Within r2SCAN+rVV10, rock-salt MgS [Fm-3m] is found to have an average electron effective mass of 0.36 m_0.
Within r2SCAN+U+rVV10, without spin-orbit coupling, over all directions, BaY2NiO5 (barium yttrium nickel oxide) [Immm] is found to have an average electron effective mass of 0.78 m_0.
Within HSE06 with spin-orbit coupling where it matters, over all directions, BiInO4 [P2/c] (carriers: electrons) is found to have an average electron effective mass of 0.17 m_0.
Al3Sr3Ge2SbO14 [P321] was studied in HSE06 with spin-orbit coupling where it matters, over all directions, where its average electron effective mass equals 0.44 m_0.
Within r2SCAN, without spin-orbit coupling, over all directions, Ruddlesden–Popper Sn2Ba3O7 is found to have an average electron effective mass of 0.39 m_0.
Within r2SCAN, without spin-orbit coupling, over all directions, Sr2GeS4 [Ama2] is found to have an average electron effective mass of 0.63 m_0.
Within r2SCAN, without spin-orbit coupling, over all directions, Li5TaO5 (lithium tantalum oxide) [C2/m] is found to have an average electron effective mass of 1.20 m_0.
Within DFT (r2SCAN), La4Ga6O15 (lanthanum gallium oxide) [Ima2] is found to have an average electron effective mass of 0.40 m_0.
Within r2SCAN+rVV10, without spin-orbit coupling, over all directions, CdZn2Te3 (cadmium zinc telluride) [Cc] is found to have an average electron effective mass of 0.11 m_0.
CaPbTe2 (calcium lead telluride) [P4/mmm] was studied in r2SCAN, over all directions, where its average electron effective mass equals 0.18 m_0.
Within HSE06 with spin-orbit coupling where it matters, over all directions, Ba8Zr3Sb4O24 [I4/mmm] is found to have an average electron effective mass of 0.57 m_0.
double perovskite AlSr2SbO6 was studied in r2SCAN+rVV10, where its average electron effective mass equals 0.34 m_0.
Within HSE06 with spin-orbit coupling where it matters, over all directions, pyrochlore Sc2Ge2O7 is found to have an average electron effective mass of 1.97 m_0.
2H-BaNiO3 [P63/mmc] was studied in r2SCAN+U+rVV10, without spin-orbit coupling, over all directions, where its average electron effective mass equals 2.02 m_0.
Ga2GeO5 [Pnnm] was studied in r2SCAN, without spin-orbit coupling, over all directions, where its average electron effective mass equals 0.32 m_0.
Within HSE06 with spin-orbit coupling where it matters, over all directions, CuTaO3 (copper tantalum oxide) [Cmcm] is found to have an average electron effective mass of 0.55 m_0.
TbAgTe2 (terbium silver telluride) [P-421m] was studied in DFT (r2SCAN), where its average electron effective mass equals 0.52 m_0.
InCaO2Cl [C2/m] was studied in r2SCAN+rVV10, where its average electron effective mass equals 0.42 m_0.
Within r2SCAN, over all directions, Bi2TeS2 [R3m] is found to have an average electron effective mass of 0.29 m_0.
Within HSE06 with spin-orbit coupling where it matters, over all directions, β-SrCN2 [R-3m] is found to have an average electron effective mass of 0.59 m_0.
Within r2SCAN+rVV10, delafossite CuAlO2 [R-3m] is found to have an average electron effective mass of 0.75 m_0.
Within r2SCAN, without spin-orbit coupling, over all directions, SrZn4O5 [P3m1] is found to have an average electron effective mass of 0.38 m_0.
Cs2AgScBr6 [Fm-3m] was studied in r2SCAN, without spin-orbit coupling, over all directions, where its average electron effective mass equals 5.95 m_0.
Within r2SCAN+rVV10, CaSc2O4 (calcium scandium oxide) [Pnma] is found to have an average electron effective mass of 1.04 m_0.